DFT results

Q: What does r2SCAN+rVV10 give for one Ar atom in amorphous MgSiO3 (at one cell's lowest site, centred 2.56 Å from the nearest atom of the undisturbed glass, closest contact Ar to Mg 2.56 Å, at rest) (remark: a learned potential made the glass; bonds of the glass change)?
A: The Bader charge on Ar is -0.02 e, the maximum atomic displacement of the glass is 0.69 Å and the distortion energy of the glass matrix is 0.10 eV.

Q: What does RPBE give for interstitial Ar (Ar_i) diffusion in cubic Co (cobalt metal) (Fm-3m, No. 225) (ferromagnetic, at the highest saddle point along the 3D diffusion path, Ar coordinated by 6 Co, host Co atoms relaxed off their lattice sites)?
A: The Bader charge on Ar is -0.29 e, the V_Bader(Ar) is 12.7 Å³, the atomic magnetic moment of argon is 0.06 Bohr magnetons and the net magnetic moment change vs. the perfect lattice is -1.4 Bohr magnetons.

Task: estimate the r²SCAN result for Ar_i in cubic AuAl2 (purple gold) (Fm-3m, No. 225) (lowest-energy site, Ar coordinated by 8 Al and 6 Au).
Answer: Bader charge on Ar -0.31 e and V_Bader(Ar) 15.3 Å³

Task: estimate the r²SCAN result for one additional Ar atom incorporated in an amorphous WN matrix (in one cell, at the most stable site, with nearby atoms W 2.54, N 2.59, N 2.62, N 2.64, N 2.68, W 2.90, W 2.92, W 3.15, W 3.19 Å away) (remark: a most stable site has a host atom moved to another place, and a lower one may have been missed; a learned potential made the glass).
Answer: Bader charge on Ar -0.06 e, approximate partial volume of Ar 12.0 Å³ and largest displacement magnitude among host atoms (on N) 1.54 Å